DFT results

Calculations on the (111) surface of body-centered cubic W (t_film = 14.6 Å) with PBEsol yield a work function of 4.29 eV. When it is measured, the work function is 4.6 eV ((111) face, clean substrate before CO adsorption).
Calculations on a substitutional As impurity at the S site (As_S) (4-fold site) in a sheet of HfS3 (x_As = 4.17%) with PBEsol yield a work function of 5.48 eV.
With LDA, we obtain for the (001) surface of C49 TiSi2 (Cmcm) (8.9 Å film) a work function of 4.67 eV. Experimentally, TiSi2 (Fddd) has a work function of 4 eV.
With r2SCAN, we obtain for the (10-10) surface of Cu2Al3 (P-3m1) (14.4 Å film) a work function of 4.70 eV.